Calculated properties

Compound  Space group  Case  Theory  Calculated band gap [eV]  experiment
ZrTi3N4  C2/m  (010) surface, 6.1 Å film  r²SCAN+D3(BJ)  0.0  -
ZnCd3Se2STe  Pm  -  HSE06+D3(BJ)  1.3  -
CuPt-ordered GaInSb2  -  (11-20) surface, 11.4 Å film  PBE  0.5  bulk Ga0.5In0.5Sb (alloy, F-43m): band gap 0.34 eV
GeO6Ti2  No. 21  -  HSE03  5.1  -
AlAs2Ga4InP4  No. 8  (0 1 0) surface, 11.9 Å film  HSE06@PBE  1.5  -
HfO8Ti2Zr  No. 47  -  HSE06  3.3  -
Ga8S4SeTe3  -  2D form  PBE  1.2  -
2H-I2Pb  -  2D form, 2 layers  LDA  2.3  bulk I2Pb (hexagonal, P-3m1): band gap 2.32 eV (298 K)
LiNiAl2  Fm-3m  -  PBE  0.0  -
BaCuF4  No. 36  (0 1 0) surface, 14.3 Å film  PBEsol  0.0  -
K2CdZnBi2  P-6m2  -  PBEsol  0.0  -
Cd2SeTe  No. 156  (11-20) surface, 8.8 Å film  PBEsol  1.6  -